DFT results

With r2SCAN meta-GGA, we obtain for a ruthenium substitutional (RuRh) in Rh (1 in 27) an average DOS within approximately ±0.4 eV of the Fermi level of 1.304 states/eV per atom.
With r2SCAN meta-GGA, we obtain for As substituting for O (site 1 of 4) in Ba2ZnO3 in C2/c (1 in 12) a theoretical widest gap in the density of states around EF of 1.354 eV and a theoretical energy of the lowest unoccupied state relative to the highest occupied state of 0.000 eV.
With r2SCAN meta-GGA, we obtain for a neutral francium vacancy defect (VFr) (4-fold site) in IrFr4O4 in #12 (36-atom cell) (remark: not the ground state) a mean radial shift ⟨Δr⟩ of the defect's first neighbours (negative if inward) of 0.152 angstrom and a greatest distance moved by any host atom of 0.327 angstrom.
Calculations on a neutral H interstitial in rock-salt SrS in Fm-3m (32-atom cell, S-rich) with PBEsol+D3(BJ) (remark: doubtful: it includes the strain energy of another functional's geometry) yield a formation energy of 1.68 eV.
Calculations on Mo2W3Nb2 in #166 with DFT (PBEsol) yield an average DOS within approximately ±0.4 eV of the Fermi level of 0.466 states/eV per atom.
Calculations on PdSe(11-20) in #160 (5.3 Å film) with DFT (PBEsol) yield a vacuum work function of 5.16 eV.
With optB86b-vdW, we obtain for a zinc-for-aluminum substitution (ZnAl) (12-fold site) in Al8Mn4Sc in #12 (1 in 16) an average DOS within approximately ±0.4 eV of the Fermi level of 0.694 states/eV per atom.
Calculations on Ga2AlInP3As in #6 with MS2 yield an average volume per atom of 22.4 Å^3/atom.
Calculations on Al4Cu in #166 with r2SCAN meta-GGA yield an average DOS within approximately ±0.2 eV of the Fermi level of 0.359 states/eV per atom.
Calculations on Cd6S2Se3Te(10-10) in #157 (19.3 Å film) with DFT (PBEsol) yield an electron affinity of 4.53 eV.
Calculations on SnTe2 in R-3m with rev-vdW-DF2 yield an average volume per atom of 31.6 Å^3/atom.
Calculations on PdRh3Ni in Cm with SevenNet-l3i5 (machine-learned potential) yield a ΔHf of 0.08 eV per atom.
With r2SCAN meta-GGA, we obtain for Cr4V5(100) in #139 (8.7 Å film) a mean nearest-neighbour distance of 2.408 angstrom, a film thickness (nucleus to nucleus) of 7.453 angstrom and a minimum atomic pair distance r_min of 2.284 angstrom.
Calculations on Rh2V3Ta3(10-10) in #155 (10.0 Å film) with MACE-MPA-0 (machine-learned potential) yield a surface energy per unit area of 2.50 J/m^2.
Calculations on RhMnP in #62 with PBEsol+DMFT yield a maximum PM-phase persistent d-shell moment of 2.996 μB and a largest unscreened (instantaneous) d-shell local moment of 3.285 μB.
With r²SCAN+SOC, we obtain for In7Pd2Ca(100) in #139 (4.6 Å film) a vacuum work function of 3.93 eV.